1. α-quartz silicon dioxide, complex of a germanium substitutional on silicon and the oxygen self-interstitial, charge +1, spin 1/2, about C1 symmetry, nucleus: O with 1 O at 1.31 Å and 1 Ge at 1.93 Å, part of the defect and with the most spin: r2SCAN on HSE06 geometries (remark: in a test radical the isotropic part was over 25% off the all-electron value) ¹⁷O A_iso -68.2 MHz, oxygen-17 anisotropic hyperfine constant b, defined by A∥ = a + 2b -87.2 MHz
2. baddeleyite-type hafnia, ruthenium substitutional on hafnium, charge +1, spin 3/2, about C1 symmetry, nucleus: O with 1 Ru at 1.92 Å and 2 Hf at 2.21 to 2.23 Å, 1.92 Å from the atom with the most spin: HSE ¹⁷O A_iso -5.23 MHz, oxygen-17 anisotropic hyperfine constant b, defined by A∥ = a + 2b -6.74 MHz, nuclear quadrupole coupling constant of ¹⁷O -5.25 MHz, η_Q 0.15, integrated spin magnetization in the atom's Voronoi volume 0.200 electrons, net s-electron spin within the atom's projector augmented-wave sphere 0.003 electrons